Calculated properties

At the r2SCAN+rVV10 level, the reaction O-AlMe2* + tBuOH → O-AlMe(OtBu)* + CH4 (co-reactant's ligand exchange; following O-H* + AlMe3 → O-AlMe2* + CH4; the grafted Al is bonded to one O and one OH of the surface) on (101) surface of α-cristobalite SiO2 with 4.9 Q³ silanols per nm² (1.63 nm² cell) shows an E_HOMO − E_vac of the slab after the reaction step with any gaseous product removed of -7.32 eV, a post-reaction slab LUMO (vs. vacuum, any volatile product removed) of -1.08 eV and a change in slab dipole per cell along the outward normal from before to after the step, once any volatile product has left of 0.65 e Å.

At the r2SCAN+rVV10 level, a capacitor stack at 0 V (film: wurtzite Ga0.67Sc0.33N (0001), both electrodes: Zr-terminated ZrB2 (0001)) (8 cation planes thick, ordered alloy with zigzag chains of the rarer cation, AlB2-type ZrB2 strained to fit the film, single domain) (remark: not checked against measurements; an interface reacted; carriers spilled into the film in r2SCAN+rVV10, so barriers and fields reflect a pinned band edge, not the interface) shows a P_⊥ (E = 0, mid-film structure, vs. layered hexagonal) of 122.3 μC/cm2 and an electric displacement field at the center of the film of 128.5 μC/cm2.

According to r2SCAN+rVV10, zinc blende GaN with Li on 4.17% of the cation sites and Si on 8.33% of the cation sites (stress-free, one quasi-random Ga42Si4Li2N48 cell) (remark: not checked against measurements) has a relative energy with respect to the wurtzite phase of 41.5 meV per formula unit.

At the r2SCAN level, the carbon-silicon pair (C_O–Si_Zr) in monoclinic zirconium oxide (charge +3, at a 3-fold site of O, C1 symmetry, local vibrational mode: the highest of 3, mainly a stretch of O-C) shows a kinetic energy distribution (KED) fraction for the C atom in the defect of 0.64, a fraction of the mode's kinetic energy on one O atom 1.33 Å from the defect C atom of 0.32 and a kinetic energy distribution (KED) fraction for the Si atom in the defect of 0.02.

At the r2SCAN on HSE06 geometries level, the gallium-vacancy pair (Ga_Mg–Vac_Mg) in periclase (magnesia) (charge +1, spin 1, about C2v symmetry, nucleus: Ga with 6 O at 1.97 to 2.10 Å, part of the defect, 3.57 Å from the atom with the most spin) shows a ⁶⁹Ga quadrupolar coupling constant C_Q of -6.83 MHz and a ∫(ρ↑ − ρ↓) dV over the atom's Voronoi cell of -0.001 electrons.

At the DD-PBE0 on HSE06 geometries level, Si on Al's site next to a vacancy of O in theta-Al2O3 [C2/m] (charge 0, spin 1/2, on the Al site with 4 O at a mean 1.77 Å and the O site with 3 Al at a mean 1.79 Å, about C1 symmetry, nucleus: Al with 3 O at 1.81 to 1.87 Å and 1 Si at 2.45 Å, 2.99 Å from the atom with the most spin) shows a quadrupole coupling constant C_Q(²⁷Al) of -7.41 MHz and a ∫(ρ↑ − ρ↓) dV over the atom's Voronoi cell of 0.231 electrons.

According to LAK on r2SCAN geometries, a Zn atom (bonded to 4 O; 2.36 Å from the defect) at two interstitial H from a split H2 (charge 0; as one H on metal and a hydroxyl; the metals nearest to either H are In at 1.9 Å, Zn at 2.4 Å, Zn at 2.4 Å, Zn at 2.5 Å and Zn at 2.5 Å) in amorphous In-Ga-Zn oxide (In:Ga:Zn = 2:1:2) (remark: such values missed their lab check; a learned potential made the glass) has a ⁶⁷Zn quadrupolar coupling constant C_Q of -12.8 MHz.

According to r2SCAN+rVV10, an isolated silicon atom on freestanding graphene with a one-ring, six-atom nanopore whose 6 rim carbons are replaced by nitrogen (remark: barely checked against measurements) has a lowest-energy-site energy relative to adsorption on the pristine layer of -4.51 eV.

According to PBEsol, adsorbed atomic H on the (110) surface of RuAl [Pm-3m] (unreconstructed, with the step along [1-11], on the vicinal (5 4 -1) surface with terraces 10.9 Å wide, one H per 10.3 Å of step, with H at the step, bonded to 1 Ru of the terrace and 1 Ru of the step's edge) has a vertical distance above the unrelaxed step edge of 1.00 Å, a signed horizontal distance from the ideal, unrelaxed step edge (downhill positive) of -1.46 Å and a d_min(H-Ru) of 1.80 Å.

At the ωB97M-V/SMD//B3LYP-D4 level, the first intermediate in the aqueous cleavage of the Si-Ge bond of Si(GeH3)2(OH)-GeH3 (a cluster model of SiGe) by F⁻ with NH4⁺ (3 further explicit waters, etchant at 1 mol/L, its parts already together, associative path; at this point: adduct) shows a Wiberg bond index (WBI) for the Si-Ge bond to the departing group of 0.90, a net atomic charge of the silicon centre from intrinsic atomic orbitals of 0.90 e, a net atomic charge of the leaving Ge from IAO population analysis of 0.13 e and a Si-F Wiberg bond order (new bond) of 0.37.

According to PBEsol on HSE06 geometries, Al on Hf's site next to Ta on Hf's site in monoclinic HfO2 [P21/c] (charge +1, spin 1/2, about C1 symmetry, nucleus: Ta with 7 O at 1.95 to 2.24 Å, part of the defect, 4.04 Å from the atom with the most spin) (remark: transition-metal guests' couplings missed their lab check; a lower, rearranged state exists; the isotropic part lacks core polarization) has a ¹⁸¹Ta anisotropic hyperfine parameter b (A∥ = a + 2b) of 0.27 MHz.

At the LAK on r2SCAN geometries level, an In atom (bonded to 5 O; to 6 O without the defect; 2.55 Å from the defect) at an O vacancy holding one H (charge +1; as H on metal; the missing O was bonded to 2 In and 1 Ga; nearest metals Ga at 1.9 Å, In at 1.9 Å, In at 2.5 Å, Ga at 2.9 Å and Zn at 3.0 Å) in amorphous 2:3:1 indium-gallium-zinc oxide (remark: such values missed their lab check, which had only other elements; a learned potential made the glass) shows a ¹¹⁵In NMR quadrupolar coupling parameter C_Q of 236 MHz.